Calculated properties

We ran r²SCAN with HSE06 band edges on the Cu2As/Ge (110) interface (remark: this method failed its lab check) and found that its φBn is 0.62 eV and its φBp is 0.03 eV.